HSE06 hybrid DFT gives the (001) surface of Mg3PtPd [Cmcm] (9.1 Å film) a calculated band gap of 0.00 eV.
HSE06 hybrid DFT gives Pb2Cd3BaSr2Te8 [C2/m] a calculated band gap of 0.72 eV.
HSE06 hybrid DFT gives a (11-20)-oriented AgAu2RhMg4 surface [R-3m] (11.3 Å slab) a calculated band gap of 0.00 eV.
r2SCAN meta-GGA predicts that the (010) surface of Ge6SiC [Cm] (3.8 Å film) has a calculated band gap of 0.81 eV.
DFT-LDA gives a (110)-oriented dipotassium hexafluorozirconate surface [C2/c] (11.3 Å slab) a calculated band gap of 5.88 eV.
HSE06 hybrid DFT gives the (110) surface of Y5PtAu4 [P4/mmm] (7.5 Å film) a calculated band gap of 0.00 eV.
HSE06 hybrid DFT predicts that WMoMg2Se8 [P2] has a calculated band gap of 0.00 eV.
HSE06 hybrid DFT gives a (110)-oriented In5NiPd4 surface [P4/mmm] (6.8 Å slab) a calculated band gap of 0.00 eV.
HISS gives a sheet of LuScS2Br2 [Pmm2] (2 layers) a calculated band gap of 3.78 eV.
HISS predicts that PrTlTe2 [R-3m] has a calculated band gap of 0.00 eV.
HISS+SOC predicts that PdK2S2 [Cmc21] has a calculated band gap of 2.86 eV.
HLE16 predicts that a (010)-oriented Zn5S3Se2 surface [Imm2] (9.7 Å slab) has a calculated band gap of 3.27 eV.